First-principles data

Ga3PSb2 in P3m1, trigonal was studied in DFT-r2SCAN, where its formation energy per atom equals -0.25 eV/atom. Within WC, the lithium sodium gallium sulfide LiNaGa2S4 in I-4, tetragonal is found to have a formation energy per atom of -1.03 eV/atom. the cesium potassium niobium oxide CsK2Nb3O9 in P3m1, trigonal was studied in DFT-PBEsol, where its formation energy per atom equals -2.57 eV/atom. YScCu2Te4 in P2/m was studied in r2SCAN+D3(BJ)-ATM, where its formation energy per atom equals -0.99 eV/atom. intermetallic TbZnSn2 in P4/nmm, tetragonal was studied in DFT-r2SCAN, where its formation energy per atom equals -0.51 eV/atom. Within r2SCAN+D3(BJ)-ATM, tetragonal perovskite ZrSrO3 is found to have a formation energy per atom of -3.63 eV/atom. In experiments on ZrSrO3 (Pnma), the formation enthalpy is -1767.3 kJ/mol, or -3.6634 eV/atom (298 K). Within PET-MAD-S 1.6 (machine-learned potential), Zn2MgC3N6 in C2/m, monoclinic is found to have a formation energy per atom of -0.38 eV/atom. Al4GaPSb4 in R3m, rhombohedral was studied in DFT-r2SCAN, where its formation energy per atom equals -0.30 eV/atom. intermetallic CaHfIr2Al in I-4m2, tetragonal was studied in DFT (LDA), where its formation energy per atom equals -0.76 eV/atom. PtNbS3Se in P3m1, trigonal was studied in DFT-HSE06 (remark: doubtful: it includes the strain energy of another functional's geometry), where its formation energy per atom equals -0.72 eV/atom. the titanium arsenide Ti6As in P-31m, trigonal was studied in PET-OMAD-S (machine-learned potential), where its formation energy per atom equals -0.08 eV/atom. the titanium indium carbide Ti2InC in R3m, rhombohedral was studied in LAK (remark: doubtful: it includes the strain energy of another functional's geometry), where its formation energy per atom equals -0.69 eV/atom.